Simulation summary

| compound | symmetry | system | method | remark | surface energy [J/m2] |
|---|---|---|---|---|---|
| Ag2Pd3Sn (010) | Cmmm | d_slab = 12.3 Å | DFT-HSE06 | doubtful: it includes the strain energy of another functional's geometry | 1.04 |
| InSnBi | I4mm | (100) surface, 5.4 Å film | PET-OMat-S (machine-learned potential) | - | 0.27 |
| Ba2Cu4Zn5 (001) | C2/m | d_slab = 12.4 Å | GAM | doubtful: it includes the strain energy of another functional's geometry | 0.53 |
| C5NbZr5 (100) | C2/m | d_slab = 14.7 Å | BLYP | doubtful: it includes the strain energy of another functional's geometry | 2.99 |
| Sb2Sr (110) | P21/m | d_slab = 12.7 Å | r2SCAN+SOC | doubtful: it includes the strain energy of another functional's geometry | 0.52 |
| MgSnZr2 (100) | I4/mmm | d_slab = 8.6 Å | r2SCAN+D3(BJ)-ATM+SOC | - | 1.54 |
| Mn2TiS4 | C2/m | (010) surface, 8.2 Å film | HSE03 | doubtful: it includes the strain energy of another functional's geometry | 0.12 |
| Ge3Ti4W (101) | I4/mcm | d_slab = 4.5 Å | PET-OMAD-S (machine-learned potential) | - | 1.97 |
| Ta2SnO6 | C2/m | (010) surface, 7.7 Å film | MACE-MPA-0 (machine-learned potential) | - | 0.51 |
| Cr5Mo4 (110) | I4/mmm | d_slab = 18.9 Å | DFT (LDA) | doubtful: it includes the strain energy of another functional's geometry | 3.21 |
| AlB2-type B2V (10-11) | - | d_slab = 11.7 Å | mBEEF | doubtful: it includes the strain energy of another functional's geometry | 2.16 |
| C5Ta2Ti3 (010) | Immm | d_slab = 4.4 Å | DFT-r2SCAN | - | 1.97 |
| B6Ba (311) | Pm-3m | d_slab = 3.8 Å | DFT-r2SCAN | - | 1.95 |
| Ti2TaSb | P4/mmm | (110) surface, 4.9 Å film | DFT-r2SCAN | - | 1.50 |
| AlCu2IrSc4 (10-10) | R-3m | d_slab = 4.0 Å | HISS | doubtful: it includes the strain energy of another functional's geometry | 1.64 |
| OSrY (110) | C2/m | d_slab = 7.8 Å | GAM | doubtful: it includes the strain energy of another functional's geometry | 0.68 |
| Pb3S2Se4Sn3 (10-10) | P-3m1 | d_slab = 10.9 Å | DFT-HSE06 | doubtful: it includes the strain energy of another functional's geometry | 0.28 |
| O4RuZn (001) | P2/c | d_slab = 10.0 Å | DFT-PBEsol | - | 1.07 |
| As2BaHf (11-20) | P63/mmc | d_slab = 10.0 Å | DFT (LDA) | doubtful: it includes the strain energy of another functional's geometry | 0.99 |
| AuPt3 (110) | Pmmm | d_slab = 9.1 Å | r2SCAN+SOC | - | 1.46 |
| AgInSn3 | C2/m | (001) surface, 11.6 Å film | DFT-r2SCAN | - | 0.41 |
| SrAgCrTe3 | P21/m | (010) surface, 8.4 Å film | DFT-r2SCAN | - | 0.52 |
| BaIrSbO6 | P312 | (11-20) surface, 8.0 Å film | BLYP | doubtful: it includes the strain energy of another functional's geometry | 0.65 |
| Cl6Cs2Pb (10-10) | P-3m1 | d_slab = 6.3 Å | DFT-HSE06 | - | 0.09 |
| GaAlBi2 | R3m | (11-20) surface, 9.0 Å film | N12 | doubtful: it includes the strain energy of another functional's geometry | 0.33 |
| Cu5Rh2 (001) | C2/c | d_slab = 10.0 Å | r2SCAN+D3(BJ) | - | 2.71 |
| WCr | Pm-3m | (110) surface, 4.2 Å film | DFT-PBEsol | - | 3.39 |
| Ag3Cu2 (101) | P4/nmm | d_slab = 5.6 Å | MACE-MPA-0 (machine-learned potential) | - | 0.93 |
| N2OTaY (100) | Pnma | d_slab = 11.4 Å | optPBE-vdW | doubtful: it includes the strain energy of another functional's geometry | 1.68 |
| As2LaPt2Sr (11-20) | P-3m1 | d_slab = 4.3 Å | DFT-r2SCAN | - | 1.00 |
| CoGe2Y (001) | Cmcm | d_slab = 6.1 Å | SevenNet-l3i5 (machine-learned potential) | - | 1.07 |
| O6Si2Zr (001) | C2/c | d_slab = 10.2 Å | SCAN+rVV10 | doubtful: it includes the strain energy of another functional's geometry | 1.74 |